According to PBE0-D3(BJ)//ωB97X-D3(BJ), the gas-phase dissociative ionization e⁻ + SeH(NCO) → SeH + NCO⁺ + 2 e⁻ (remark: not checked against measurements) has a thermochemical threshold at 0 K of 14.24 eV.
At the PBEsol on r2SCAN geometries level, dissolved Au in MoSi2 [I4/mmm] (rich limits set by the pure elements or spontaneous vacancies, ignoring other compounds) (remark: the same calculation in r2SCAN missed its lab check; may not be converged with the cell's size; this route is in doubt) shows a Mo-rich equilibrium activation enthalpy of diffusion via V_Mo, with its most stable site as the zero of energy of 11.67 eV, an equilibrium E_a for Si-vacancy-assisted diffusion from the ground-state site, Mo-rich of 2.57 eV, an equilibrium E_a for Mo-vacancy-assisted diffusion from the ground-state site, Si-rich of 7.87 eV and a Si-rich equilibrium activation enthalpy of diffusion via V_Si, with its most stable site as the zero of energy of 4.19 eV.